Simulation summary

Compound & Space group & Case & Theory & Remark & r$_{min}$(Zn–As), charge state q = 0 [Å] \\
\hline
luzonite Ga$_3$AlAs$_4$ & P-43m & zinc at an interstitial site, ordered phase of the alloy & r2SCAN & the guest may have taken a host atom's site & 2.35 \\